Relaxed structures from a DFT study of the reaction B2H6 → H* + B2H5* (dissociative adsorption) on bare Pt(111)

They can include metastable forms and reference structures, such as a clean host or a free molecule. Learned potentials proposed many of the starting structures, and made any amorphous part.

A slab (B2H6Pt64), relaxed in r2SCAN+rVV10 with the first 32 atoms held:
72
Lattice="11.1024 0 0 -5.5512 9.615 0 0 0 25" pbc="T T F"
Pt 0 1.602 6
Pt 2.776 1.602 6
Pt 5.551 1.602 6
Pt 8.327 1.602 6
Pt -1.388 4.006 6
Pt 1.388 4.006 6
Pt 4.163 4.006 6
Pt 6.939 4.006 6
Pt -2.776 6.41 6
Pt 0 6.41 6
Pt 2.776 6.41 6
Pt 5.551 6.41 6
Pt -4.163 8.814 6
Pt -1.388 8.814 6
Pt 1.388 8.814 6
Pt 4.163 8.814 6
Pt 1.388 0.801 8.266
Pt 4.163 0.801 8.266
Pt 6.939 0.801 8.266
Pt 9.715 0.801 8.266
Pt 0 3.205 8.266
Pt 2.776 3.205 8.266
Pt 5.551 3.205 8.266
Pt 8.327 3.205 8.266
Pt -1.388 5.609 8.266
Pt 1.388 5.609 8.266
Pt 4.163 5.609 8.266
Pt 6.939 5.609 8.266
Pt -2.776 8.012 8.266
Pt 0 8.012 8.266
Pt 2.776 8.012 8.266
Pt 5.551 8.012 8.266
Pt 0.002 0.004 10.502
Pt 2.782 0.003 10.522
Pt 8.327 0.002 10.497
Pt -1.389 2.41 10.497
Pt 1.408 2.403 10.507
Pt 6.918 2.416 10.545
Pt -0.005 4.814 10.498
Pt 2.786 4.806 10.496
Pt 8.308 4.796 10.537
Pt -1.395 7.229 10.507
Pt 1.388 7.221 10.498
Pt 4.18 7.199 10.524
Pt 6.93 7.203 10.532
Pt 5.553 0.035 10.556
Pt 4.186 2.401 10.554
Pt 5.572 4.818 10.56
Pt -0.002 1.616 12.779
Pt 2.735 1.636 12.832
Pt 8.354 1.605 12.763
Pt -1.372 4.023 12.789
Pt 1.388 4.021 12.781
Pt 4.151 4.047 12.773
Pt -2.763 6.414 12.789
Pt 0.005 6.418 12.784
Pt 2.768 6.422 12.783
Pt -4.171 8.816 12.778
Pt -1.376 8.781 12.831
Pt 1.41 8.804 12.788
Pt 4.162 8.829 12.78
Pt 5.551 6.433 12.928
Pt 5.611 1.644 13.035
Pt 6.964 4.024 12.974
H 4.062 0.756 13.704
H 5.51 6.528 14.467
B 6.001 2.111 15.012
B 6.835 3.601 14.98
H 7.265 2.381 15.304
H 5.593 3.322 15.376
H 7.289 4.331 15.805
H 5.628 1.37 15.867
